Computed values

[r²SCAN] SnCN2 [Pnma], without spin polarization: mean atomic volume = 15.8 Å3/atom
[r²SCAN] AlGe4 [Cmcm], without spin polarization: mean atomic volume = 21.7 Å3/atom
[r²SCAN] YBeZn4 [P-6m2]: mean atomic volume = 15.5 Å3/atom
[r²SCAN] CeYO3 [Pnma]: mean atomic volume = 15.1 Å3/atom